According to RPBE//r2SCAN+rVV10, the reaction C3H7O* → C3H6 + O* + H* at a full inhibitor layer of isopropanol (bound by iPrOH → C3H7O* + ½ H2; 3.8 per nm²) on clean ruthenium (0001) surface (1.57 nm² supercell) (remark: r2SCAN+rVV10 missed its lab check on layers' densities and losses; other bonds change too; the products may lie far above their lowest places) has a reaction energy (to the adsorbed products) of -0.44 eV.
According to PBE0-D3(BJ) on r2SCAN+rVV10 geometries, the reaction Nb-O + H2O → Nb-OH + H-O of one molecule with one Nb-O bond in Nb₂O₅ in non-crystalline form (for the bond with the lowest-energy transition state found) (remark: barely checked against measurements; a learned potential made the glass; probably about 0.2 eV too low, to judge by coupled cluster on molecules; the search is unsure in glasses with a metal; the molecule may have easier ways to react; the attacked bond doesn't fully break) has an activation barrier (from the molecule's lowest state beside the bond) of 0.76 eV.
At the HSE06 on r2SCAN+rVV10 geometries level, 2L BN (parallel, Ab/Bc) (biaxially strained by -2%, stacking written from the bottom layer up, anion sites capitalized) (remark: not checked against measurements; the conduction edge is a shallow state that may depend on the vacuum's width) shows a calculated band gap of 5.7 eV.
According to LC-ωPBE-D3(BJ)/SMD//B3LYP-D4, Si(OH)₃–OSi(OH)₃ + H2O (aqueous Si–O cleavage, SiO₂ cluster model) (3 additional explicit water molecules, pure water, associative mechanism) (remark: this method missed its lab check; in ωB97M-V/SMD it lies below a neighboring minimum, so is no barrier from that side) has a Gibbs energy of the first transition state relative to the separated reactants (Si-O forms and 2 H transfers, 25 °C) of 72.3 kJ/mol and a Gibbs energy of the second transition state relative to the separated reactants (Si-O breaks and H transfer, 25 °C) of 75.2 kJ/mol.
At the ωB97X-D3(BJ) level, gaseous Mo(iPrCp)⁺ (triplet, rearranged, cation of: (isopropylcyclopentadienyl)molybdenum) shows a shortest Mo-C distance of 2.089 Å.
According to PBEsol on r2SCAN geometries, the recoil ejection of NH from the surface of structurally reorganized variant of NH₂- and NH-bearing amorphous Si₃N₄ (T = 0 K, supercell area 1.16 nm², outward normal recoil of the whole NH species, with its N atom 2.12 Å deeper than the topmost atom and 2 N–Si bonds to the surface) (remark: not checked against measurements; a learned potential made the glass) has a frozen-atom removal energy (to take neutral NH far away with every atom frozen) of 7.64 eV.
According to r2SCAN-D4//ωB97X-D3(BJ), gaseous RhOI2⁺ (triplet, rearranged, cation of: diiodooxorhodium) (remark: the singlet is spin-contaminated, so the true gap is probably about twice this) has an electronic energy of the singlet relative to the triplet of 0.32 eV.
At the ωB97M(2) with measured sublimation enthalpies level, deposition of solid Mo from gaseous MoO₂I₂ and CH₃CH₂OH by MoO₂I₂ + 3 CH₃CH₂OH → Mo + 3 CH₃CHO + 2 H₂O + 2 HI, with all other species gaseous (remark: the same calculation in ωB97M-V missed its lab check) shows a reaction enthalpy at 298 K of 2.22 eV.
At the r2SCAN+rVV10 level, (Mg, Zr)-codoped w-AlN with Mg on 16.7% and Zr on 16.7% of cation sites ((0001) epitaxial film, +1% biaxial strain, alloy modeled by one Al₃₂Mg₈Zr₈N₄₈ SQS) (remark: not checked against measurements) shows a lattice constant a of 3.275 Å and a lattice constant c of 4.984 Å.
At the LDA level, aluminum-doped TiO₂ anatase (2 Al in place of titanium and 1 vacant oxygen site in 12 formula units) (stress-free P1 structure, one SQS configuration, indexed on the ideal anatase cell with a ≤ b) (remark: the same calculation in PBEsol on the r2SCAN+rVV10 structure missed its lab check) shows an optical permittivity along a of 5.82, an optical permittivity along b of 5.46 and an optical permittivity along c of 5.50.
According to r2SCAN+rVV10, one Ar atom in BPSG oxide with atomic ratios B/Si = 3/14 and P/Si = 2/14 (simulation cell Si₂₈B₆P₄O₇₅) (guest stationary in the most stable position of one cell, its centre 3.09 Å from the nearest atom of the empty glass, nearest guest–host pair Ar–O at 3.17 Å) (remark: the glass is a bond-switching model) has a harmonic wavenumber of the guest with the glass held still (highest mode) of 90 cm-1, a harmonic wavenumber of the guest with the glass held still (2nd highest mode) of 30 cm-1 and a harmonic wavenumber of the guest with the glass held still (3rd highest mode) of 20 cm-1.
At the B2GP-PLYP-D3(BJ)//ωB97X-D3(BJ) level, the gas-phase ion-pair formation e⁻ + W(O)Me2 → W(O)Me⁺ + CH3⁻ + e⁻ (remark: not checked against measurements; a ground state's spin is unsure) shows a thermochemical threshold energy at 0 K of 10.70 eV.
At the HSE06 on r2SCAN geometries level, a Ga atom (bonded to 4 O; 3.85 Å from the defect) at an O vacancy (charge 0; the missing O was bonded to 4 Zn; nearest metals Zn at 1.6 Å, Zn at 1.7 Å, Zn at 1.7 Å, Zn at 1.9 Å and Zn at 3.7 Å) in amorphous GaZnO_x (Ga/Zn = 1/5) (remark: such values missed their lab check; a learned potential made the glass) shows a quadrupole coupling C_Q of ⁷¹Ga of 31.0 MHz.
At the LAK on r2SCAN geometries level, c-Ge (Fd-3m) at a substitutional Sb doping level of 2.0×10²⁰ cm⁻³ (atomic fraction 0.463%) (neutral dopants in a periodic supercell, undoped r2SCAN lattice parameters, without SOC, CBM taken at L) (remark: not checked against measurements; the sampled k-points may miss some valleys) shows a Fermi level above the conduction band edge of 0.193 eV.
According to DD-RSH-CAM + a hydrogenic model with r2SCAN's band mass, a Si dopant on a Zn site (Si(Zn)) in ZnO (remark: the host's gap may be too wide) has a transition level above valence band (+2/+1) of 3.81 eV, a transition level below conduction band (+2/+1) of 0.13 eV, a transition level above valence band (+1/0) of 3.91 eV and a transition level below conduction band (+1/0) of 0.03 eV.
At the ωB97M(2)//PBE0-D3(BJ) level, the gas-phase reaction BCpMe2 → BMe2 + Cp (remark: not checked against measurements) shows a bond dissociation enthalpy at 298 K of 367.9 kJ/mol.
According to r²SCAN, a free-standing 0.95 nm diameter [110] nanowire of MoSi2 (I4/mmm) (24 atoms per repeat, as Mo8Si16) (remark: partly reconstructed from the ideal cut; magnetic here, unlike the bulk, perhaps spuriously) has a mean change in bond length on relaxing from the ideal cut of -0.8 % and a largest distance between nuclei across the wire of 8.5 Å.
According to r2SCAN-D4//ωB97X-D3(BJ), gaseous GeHBr (name: bromogermylene) (remark: this method's mean absolute error is over its lab check's limit) has a vertical ionization energy of 9.26 eV.
At the r2SCAN+SOC + Boltzmann transport with a constant mean free path level, BaTl₄ (C2/m) (r²SCAN geometry, b < c < a setting) (remark: not checked against measurements) shows a transverse orbital magnetoresistance Δρ/ρ (averaged over three axes, with field times mean free path at 100 T nm) of 3.3 %, a transverse orbital magnetoresistance Δρ/ρ (averaged over three axes, with field times mean free path at 1000 T nm) of 83 %, a longitudinal orbital magnetoresistance Δρ/ρ (averaged over three axes, with field times mean free path at 100 T nm) of 1.8 % and a longitudinal orbital magnetoresistance Δρ/ρ (averaged over three axes, with field times mean free path at 1000 T nm) of 33 %.
According to HSE06 on r2SCAN geometries, a Zn atom (neighbours O at 1.87, 1.90 and 1.96 Å; nearest metal In at 2.80 Å; 2.21 Å from the defect) at an O vacancy holding one H (charge 0; as H on metal; the missing O was bonded to 2 Ga and 1 Zn; nearest metals In at 1.9 Å, Zn at 2.2 Å, Ga at 2.7 Å, In at 3.0 Å and Ga at 3.1 Å) in In-Ga-Zn oxide (amorphous, 1:1:2 metal atomic ratio) (remark: not checked against measurements; a learned potential made the glass; it may ionize in a larger cell; the isotropic part lacks core polarization; this form is never the stable one in HSE06) has an isotropic ⁶⁷Zn hyperfine coupling of 56.6 MHz, a principal ⁶⁷Zn hyperfine value (smallest in size) of 50.7 MHz, a principal ⁶⁷Zn hyperfine value (middle in size) of 52.4 MHz and a principal ⁶⁷Zn hyperfine value (largest in size) of 66.7 MHz.
At the RPBE on rescaled r2SCAN geometries level, a freestanding 0.71-nm-thick (100)-oriented thin film of CoSi₂ (Fm3̄m) (5 atomic layers thick, Si-terminated top and bottom, top side covered with 7.1 ordered F adatoms per nm², current in the [011] direction at 300 K) (remark: not checked against measurements) shows a ballistic conductance per width of 7.23 G₀/nm, a ballistic conductance per cross-sectional area of 0.780 ×10¹⁵ S/m², a ratio to the bulk's ballistic conductance per area of 0.997, a ratio to the bulk's conductivity (at the same constant relaxation time) of 0.759 and a ratio to the clean film's ballistic conductance (along the same crystal direction) of 1.17.
According to optB88-vdW//r2SCAN+rVV10, (cyclopentadienyl)tris(dimethylamido)hafnium adsorbed on a full inhibitor layer of butanethiol (bound by BuSH → C4H9S* + ½ H2; 6.1 per nm²), less one molecule per cell, on clean copper (111) surface (1.48 nm² supercell) (remark: not checked against measurements) has a molecular adsorption energy (negative if bound) of -1.01 eV.
According to rev-vdW-DF2//r2SCAN+rVV10, the reaction [C3H9O3Si]* + HfCp(NMe2)3 → NMe2* + [C3H9O3Si]Hf(C5H5)(NMe2)2* (HfCp(NMe2)3 = (cyclopentadienyl)tris(dimethylamido)hafnium) at a full inhibitor layer of trimethoxy(phenyl)silane (bound by SiPh(OMe)3 → SiC9H13O3* + ½ H2; 1.3 per nm²) on bare W(110) (1.48 nm² cell) (remark: not checked against measurements) has a transition-state energy (relative to the separated reactants) of 1.52 eV and an activation barrier (from the adsorbed state) of 2.56 eV.
According to r2SCAN-D4//ωB97X-D3(BJ), the gas-phase dissociation ZnH(SiMe3) → Zn(SiMe3) + H (remark: not checked against measurements) has a bond dissociation energy at 0 K of 3.12 eV.
At the PBEsol on r2SCAN geometries level, vacancy-assisted Li migration in TiSi₂ (Fddd) (substitutional on the Si site, paired with V_Si, lattice parameters a < b < c) (remark: not checked against measurements) shows a solute-vacancy binding energy (positive if they attract) of 0.48 eV.
At the r2SCAN-D4//ωB97X-D3(BJ) level, the gas-phase ion-pair formation e⁻ + Ta(SiH3)Cl4 → Ta(SiH3)Cl3⁺ + Cl⁻ + e⁻ (remark: not checked against measurements) shows a thermochemical threshold energy at 0 K of 7.46 eV.
At the ωB97X-D3(BJ) level, the gas-phase oxidative addition Rh(C2H4)(acac) + SiH2Cl2 → RhH(SiHCl2)(C2H4)(acac) (acac: acetylacetonate) shows a Hirshfeld charge on the Rh in the first reactant of 0.33 e, a Si-H distance (reacting bond in the second reactant) of 1.47 Å, a Si-H Mayer bond order (reacting bond in the second reactant) of 0.94 and a Hirshfeld charge on the Si in the second reactant of 0.35 e.
According to transition-state theory on HSE06-D3(BJ)//r2SCAN+rVV10, the reaction O-H* + MoO2Br2 → O-MoOBr2(OH)* on amorphous MoO₃ with 4.1 OH/nm² (model of the native oxide on Mo) (10 Pa gas pressure, 1.46 nm² cell) (remark: r2SCAN+rVV10 missed its lab check on sticking probabilities; an upper limit; from a constrained structure, not a true saddle; one patch of a glass that a learned potential made; with estimated vibrations) has a log10 of the rate constant of the reaction from the adsorbed state in s⁻¹ (250 °C) of 6.4.
According to r2SCAN with HSE06 band edges, Ti in an interstitial position (Tiᵢ) in GaAs (μ_i = μ_i(pure element) for every species) (remark: a lower state may be missing; not checked against measurements) has a formation energy with Fermi level in mid gap of 1.46 eV and a most stable charge with Fermi level in mid gap of 1 e.
According to LAK on r2SCAN geometries, an O atom (bonded to 1 In, 1 Ga and 2 Zn; 2.50 Å from the defect) at an O vacancy holding one H (charge +1; as H on metal; the missing O was bonded to 2 In, 1 Ga and 1 Zn; nearest metals In at 2.0 Å, In at 2.2 Å, Zn at 2.5 Å, Ga at 2.8 Å and Zn at 3.6 Å) in amorphous In-Ga-Zn oxide (In:Ga:Zn = 5:1:3) (remark: such values missed their lab check; a learned potential made the glass; the structure isn't a minimum in HSE06) has a quadrupole coupling C_Q of ¹⁷O of -3.05 MHz.
According to PBEsol ΔSCF on r2SCAN+rVV10 geometries, a C atom (bonded to 3 H and O; one of 3 alike) of gaseous trimethoxy(methyl)silane (SiMe(OMe)3) (isolated molecule) has a core-level C 1s binding energy (from the vacuum level, calibrated to one measured line) of 292.14 eV and a core-level C 1s binding-energy shift (relative to C bonded to 4 H in gaseous CH4) of 1.30 eV.
At the rev-vdW-DF2 level, Zr atom adsorbed on the surface of a freestanding 1T-ZrS₂ monolayer (remark: such values missed their lab check) shows a transition level above valence band (+2/+1) of 0.40 eV, a transition level below conduction band (+2/+1) of 0.74 eV, a transition level relative to the vacuum level (+2/+1) of -6.20 eV, a transition level above valence band (+1/0) of 0.68 eV, a transition level below conduction band (+1/0) of 0.45 eV and a transition level relative to the vacuum level (+1/0) of -5.91 eV.